Crystal; Case; Method; Remark; Result
amorphous SiO2 with 4.1 OH/nm²; "dichlorobis(cyclopentadienyl)hafnium adsorbed on a full inhibitor layer of acetic acid (bound by AcOH + OH* → C2H3O2* + H2O; 3.4 per nm²), less one molecule per cell,, 1.45 nm² supercell"; transition-state theory on HSE06-D3(BJ)//r2SCAN+rVV10; "not checked against measurements; one patch of a glass that a learned potential made; the slab has a lower form; with estimated vibrations"; "Arrhenius activation energy of molecular desorption (250 °C) 0.97 eV; log10 of the rate constant of molecular desorption in s⁻¹ (150 °C) 6.0; log10 of the rate constant of molecular desorption in s⁻¹ (250 °C) 8.3; log10 of the rate constant of molecular desorption in s⁻¹ (350 °C) 9.8"
β-Si3N4(0001) with 6.0 OH and 6.0 NH per nm²; "bis(ethylcyclopentadienyl)ruthenium adsorbed on a full inhibitor layer of bis(dimethylamino)dimethylsilane (bound by SiMe2(NMe2)2 + H* → SiC4H12N* + C2H7N; 2.0 per nm²), less one molecule per cell,, 1.50 nm² cell"; transition-state theory on HSE06-D3(BJ)//r2SCAN+rVV10; "not checked against measurements; the slab has a lower form; with estimated vibrations"; "Arrhenius activation energy of molecular desorption (250 °C) 1.10 eV; log10 of the rate constant of molecular desorption in s⁻¹ (150 °C) 5.1; log10 of the rate constant of molecular desorption in s⁻¹ (250 °C) 7.6; log10 of the rate constant of molecular desorption in s⁻¹ (350 °C) 9.3"
Ru (0001), bare; diethyl sulfide adsorbed, 1.01 nm² supercell; transition-state theory on r2SCAN+rVV10; -; "Arrhenius activation energy of molecular desorption (250 °C) 2.34 eV; log10 of the prefactor of molecular desorption in s⁻¹ (250 °C) 17.2; log10 of the rate constant of molecular desorption in s⁻¹ (150 °C) -10.7; log10 of the rate constant of molecular desorption in s⁻¹ (250 °C) -5.4; log10 of the rate constant of molecular desorption in s⁻¹ (350 °C) -1.8; log10 of the rate constant of molecular desorption in s⁻¹ (450 °C) 0.8"
bare W(110); (benzene)(1,3-cyclohexadiene)ruthenium adsorbed, 1.13 nm² cell; transition-state theory on rev-vdW-DF2//r2SCAN+rVV10; "this method missed its lab check on desorption; crowded by its periodic images; the adsorbed molecule has a nearly broken bond"; "Arrhenius activation energy of molecular desorption (250 °C) 4.78 eV; log10 of the rate constant of molecular desorption in s⁻¹ (150 °C) -37.0; log10 of the rate constant of molecular desorption in s⁻¹ (250 °C) -26.1; log10 of the rate constant of molecular desorption in s⁻¹ (350 °C) -18.8; log10 of the rate constant of molecular desorption in s⁻¹ (450 °C) -13.5"
amorphous HfO2 with 6.7 OH/nm²; "H2O adsorbed on a full inhibitor layer of benzenethiol (bound by PhSH + OH* → C6H5S* + H2O; 4.2 per nm²), 1.19 nm² supercell"; transition-state theory on rev-vdW-DF2//r2SCAN+rVV10; "r2SCAN+rVV10 missed its lab check on layers' densities and losses; one patch of a glass that a learned potential made"; "Arrhenius activation energy of molecular desorption (250 °C) 0.87 eV; log10 of the rate constant of molecular desorption in s⁻¹ (150 °C) 6.2; log10 of the rate constant of molecular desorption in s⁻¹ (250 °C) 8.2; log10 of the rate constant of molecular desorption in s⁻¹ (350 °C) 9.5; log10 of the rate constant of molecular desorption in s⁻¹ (450 °C) 10.5"